PBEsol run on tetragonal ScPt₂Cu [I4/mmm] finished: bulk modulus K = 189 GPa